Task: estimate the GGA-PBEsol result for the (10-10) surface of ScRuIn (P-62m) (4.4 Å film).
Answer: surface energy σ 1.42 J/m²

Q: What does HSE06+D3(BJ) give for a neutral In vacancy (site 4 of 6) in In6Ga2Te3Se5 (P3m1) (48-atom cell)?
A: The computed electronic gap between occupied and empty levels is 0.000 eV.

Q: What does r²SCAN give for a neutral hafnium-on-indium antisite defect in Sc2HfInC (P4/mmm, #123) (30-atom host supercell, chemical potentials taken from the elemental phases)?
A: The formation energy E_f is 3.15 eV.

Task: estimate the Stillinger-Weber (force field) result for HgZn4STe4 (R3m, #160) (remark: without LO-TO splitting).
Answer: maximum zone-center phonon frequency (no LO-TO splitting) 394 cm⁻¹

Q: What does HSE give for the (110) surface of YTaIr2Sb2 (Pmn21) (12.0 Å film)?
A: The E_vac − E_VBM is 4.00 eV.

Task: estimate the PBEsol+DMFT result for YRh2GaSi (P4/nmm, #129).
Answer: largest paramagnetic-state d-shell local moment at long times 0.031 μB, maximum short-time (τ = 0) d-shell moment 1.175 μB and quasiparticle mass enhancement 1/Z 1.038

Task: estimate the GGA-PBEsol result for YIrGe (Pnma, #62).
Answer: electronic DOS in a window of about ±0.4 eV centered on the Fermi energy 0.427 states/eV per atom

Q: What does r²SCAN give for Ta3Mo5 (Im-3m, #229)?
A: The electronic DOS in a window of about ±0.4 eV centered on the Fermi energy is 0.562 states/eV per atom.

Task: estimate the DFT-LDA result for NbPtGe (Pnma, #62).
Answer: E_f -0.59 eV atom⁻¹

Q: What does MACE-MPA-0 (machine-learned potential) give for RuCo2Al3 (P4/mmm, #123)?
A: The E_f is -0.62 eV atom⁻¹.

Q: What does GGA-PBEsol give for the ZrIrAs (10-10) surface (P-62m, #189) (slab thickness = 11.4 Å)?
A: The workfunction is 3.72 eV.

Q: What does HSE give for a neutral native iridium interstitial in Ba2Ir3AgSn4 (P-4m2, #115) (simulation box of 30 atoms)?
A: The electronic DOS in a window of about ±0.4 eV centered on the Fermi energy is 0.503 states/eV per atom.

Q: What does r²SCAN give for Ca substituting for Sr (18-fold site) in Sr5InAl8 (R-3m) (1 in 20)?
A: The length of lattice vector a is 5.876 Å, the length of lattice vector c is 35.99 Å, the average of the 18 shortest interatomic distances from the doping site is 3.811 Å and the change in average atomic volume is -0.408 %.

Task: estimate the r²SCAN+rVV10 result for niobium-site vanadium (site 1 of 2) in Nb2WMoSe8 (P3m1, #156) (1 of 8 replaced) (remark: doubtful: two programs disagree under rVV10).
Answer: total spin magnetic moment of the cell 5.578 μB

Task: estimate the HSE result for SrCaRh2Ge2 (P4mm, #99).
Answer: c33 23.81 GPa, c44 33.94 GPa and Poisson's ratio νH in the Hill approximation 0.184

Q: What does TM give for Ge4Si3 (I-4m2, #119)?
A: The computed largest eigenvalue gap in the neighborhood of the Fermi level is 0.330 eV and the computed electronic gap between occupied and empty levels is 0.330 eV.

Q: What does GGA-PBEsol give for Sc4GeN3 (P6_3/mmc, #194)?
A: The electronic DOS in a window of about ±0.4 eV centered on the Fermi energy is 0.188 states/eV per atom.

Task: estimate the r²SCAN result for a substitutional tin dopant in Te (P3_121, #152) (1 of 27 replaced) (remark: doubtful).
Answer: substitution energy E_sub 0.22 eV

Q: What does HSE give for BeZnTe2 (P-4m2, #115)?
A: The computed largest eigenvalue gap in the neighborhood of the Fermi level is 2.463 eV and the computed electronic gap between occupied and empty levels is 2.463 eV.

Q: What does r²SCAN give for the Mn2Ge (10-10) surface (P6_3/mmc, #194) (slab thickness = 14.2 Å)?
A: The electronic DOS in a window of about ±0.2 eV centered on the Fermi energy is 0.535 states/eV per atom, the spin polarisation of the electronic states near the Fermi level is -2.42 % and the maximum site-projected spin moment is 3.840 μB.

Q: What does HSE give for cadmium-site mercury (next to 3 S and 1 Te) in Cd2Zn4S3Te3 (P3m1, #156) (1 of 8 replaced)?
A: The length of lattice vector a is 4.192 Å, the length of lattice vector c is 20.69 Å, the average of the 4 shortest interatomic distances from the doping site is 2.636 Å and the change in average atomic volume is 0.060 %.

Task: estimate the HSE12s result for the Ba2AgO4 (001) surface (I4/mmm, #139) (slab thickness = 12.9 Å).
Answer: electronic DOS in a window of about ±0.2 eV centered on the Fermi energy 0.061 states/eV per atom

Task: estimate the HISS result for PtPdV6Si3Ge (Pm).
Answer: electronic DOS in a window of about ±0.4 eV centered on the Fermi energy 0.371 states/eV per atom

Q: What does r²SCAN give for a neutral nitrogen-on-gallium antisite defect in SrCuGaN (P4/nmm, #129) (32-atom host supercell, chemical potentials taken from the elemental phases)?
A: The formation energy E_f is 1.82 eV.

Task: estimate the PBEsol+SOC result for a (110) film of CeAl (about 9 Å thick).
Answer: electronic DOS in a window of about ±0.2 eV centered on the Fermi energy 3.120 states/eV per atom, maximum site-projected spin moment 0.893 μB and highest atom-resolved orbital moment mL in absolute value 0.490 μB

Q: What does HISS give for the PbSnPo2 (11-20) surface (R-3m, #166) (slab thickness = 4.6 Å)?
A: The electron affinity is 3.67 eV.

Q: What does GGA-PBEsol give for Al substituting for Ge in La2NiGeO6 (C2/m) (1 in 4) (remark: not the ground state)?
A: The total spin magnetic moment of the cell is 7 μB and the maximum site-projected spin moment is 1.404 μB.

Task: estimate the r²SCAN result for a neutral cobalt-on-lanthanum antisite defect in La2Co3PtAs4 (P-4m2, #115) (simulation box of 30 atoms).
Answer: average outward displacement of the defect's nearest neighbors -0.032 Å and largest displacement of a host atom 0.139 Å

Task: estimate the GFN1-xTB (tight binding) result for Te substituting for As (site 1 of 2) in B4PAs2Sb (Cm) (1 in 12).
Answer: computed largest eigenvalue gap in the neighborhood of the Fermi level 1.089 eV and computed electronic gap between occupied and empty levels 0.000 eV

Q: What does DFT-LDA give for a (111) film of YbPb3 (thickness ≈ 8 Å, Sn substituted for the outermost Pb)?
A: The workfunction is 3.96 eV.

Q: What does GGA-PBEsol give for the Hf2CuIn (100) surface (I4/mmm, #139) (slab thickness = 11.0 Å)?
A: The surface energy σ is 1.82 J/m².

Q: What does SevenNet-0 (machine-learned potential) give for titanium-site platinum (8-fold site) in Ti5Ge3 (P6_3/mcm, #193) (1 of 20 replaced)?
A: The substitution energy E_sub is 0.42 eV.